DFT results

[hybrid DFT (HSE06)] cubic tetranickel nitride, +2.4% isotropic strain within the (001) plane (remark: doubtful): volume = 11.0 A^3/atom
[hybrid DFT (HSE06)] AgAu2AsS4 in #121: theoretical electronic band gap = 0.31 eV